{"compound": "Cd2P3Cl", "space_group": "C2/c", "method": "r²SCAN+rVV10", "mass per unit volume [g cm⁻³]": 4.41, "E_hull (compound itself excluded from the hull) [meV/atom]": -8, "E_coh [eV per atom]": 2.93}
{"compound": "PdPtP4", "space_group": "P-1", "method": "r²SCAN", "mass per unit volume [g cm⁻³]": 7.10, "E_hull (compound itself excluded from the hull) [meV/atom]": 191, "E_coh [eV per atom]": 4.34, "D(E_F) [per eV per atom]": 0.13}